Calculated properties

α-cristobalite SiO$_2$(101) at a single-silanol coverage of 4.9 groups/nm², etch step (*O)3Si(CH3) + H2O(g) → (*O)2Si(CH3)(OH) + *OH (H2O breaking the Si-O back bond), 1.63 nm² cell / r2SCAN+rVV10 (remark: this method missed its lab check on barriers) / activation energy E$_a$ with respect to the adsorbed reactant state 2.09 eV